Simulation summary

crystal & space group & theory & result & experimental value \\
\hline
Cr$_{7}$O$_{12}$ & R3c & r²SCAN+U & density 4.88 g/cm³; states at Fermi level 0.079 per eV per atom & - \\
Mn$_{2}$O$_{6}$SbV & R3 & r2SCAN & density 5.53 g/cm³; energy above competing phases 82 meV/atom; cohesive energy 5.08 eV/atom & - \\
CdSiAsP & I212121 & r2SCAN & density 4.54 g/cm³; energy above competing phases 6 meV/atom; cohesive energy 3.24 eV/atom & - \\
Li$_{3}$S$_{4}$Ta & Pmn2$_{1}$ & r²SCAN+rVV10 & density 3.20 g/cm³; energy above competing phases 43 meV/atom; cohesive energy 4.54 eV/atom & - \\
V2CoBe3 & R-3m & r2SCAN & density 5.15 g/cm³; energy above competing phases 18 meV/atom; cohesive energy 4.47 eV/atom; states at Fermi level 0.70 per eV per atom & - \\
wurtzite MnSe & - & PBE & density 4.53 g/cm³; energy above competing phases 5 meV/atom; cohesive energy 3.70 eV/atom & MnSe (Fm-3m): density = 5.55 g/cm³ (288 K), cohesive energy = 680 kJ/mol (heats of formation) \\
Co$_{2}$GaW & Fm$\bar{3}$m & r2SCAN & density 12.24 g/cm³; energy above competing phases 74 meV/atom; cohesive energy 5.09 eV/atom; states at Fermi level 0.43 per eV per atom & - \\
BaIS$_{2}$Sb & C2/c & PBE & density 4.45 g/cm³; energy above competing phases 30 meV/atom; cohesive energy 3.52 eV/atom & - \\
Cl$_{3}$IrS & Cm & r²SCAN+rVV10 & density 4.70 g/cm³; energy above competing phases 13 meV/atom; cohesive energy 3.57 eV/atom & - \\
IrLa$_{5}$Pb$_{3}$ & P6$_{3}$/mcm & r2SCAN & density 8.48 g/cm³; energy above competing phases 7 meV/atom; cohesive energy 4.74 eV/atom; states at Fermi level 0.25 per eV per atom & - \\
Na$_{2}$O$_{6}$TeTi & R3 & r²SCAN+rVV10 & density 4.33 g/cm³; energy above competing phases -41 meV/atom; cohesive energy 4.85 eV/atom & - \\
LaAlSi & I41md & r2SCAN & density 4.67 g/cm³; energy above competing phases -54 meV/atom; states at Fermi level 0.11 per eV per atom & - \\